DFT results

* L11 CuPt: DFT-r2SCAN density 15.77 g/cm³, energy relative to competing phases -24 meV per atom, crystal binding energy relative to isolated atoms 4.97 eV per atom, N(EF) 0.38 per eV per atom [experiment: CuPt (hongshiite, R-3m): density = 15.63 g/cm³]
* Mg4Nb2O9 [P-3c1], interstitial Be: r2SCAN, against HSE06's band edges donor ionization energy 0.90 eV, ionisation energy of the defect's deepest level with respect to the closer band edge 0.90 eV
* Cl6Li2Tc [R-3]: r2SCAN+rVV10 calculated E_gap 2.0 eV
* TiGeTe6 [C2/m], interstitial H: the study of a defect in DD-RSH-CAM (with r2SCAN+rVV10's lattice and size correction) donor level below the CBM (DD-RSH-CAM) 0.04 eV, acceptor charge transition level (CTL) of the defect above EV in DD-RSH-CAM 0.53 eV, depth of the deepest CTL from the closest band edge (DD-RSH-CAM functional) 0.04 eV, DD-RSH-CAM formation energy of H_i⁺ at the VBM referenced to H2 gas 1.30 eV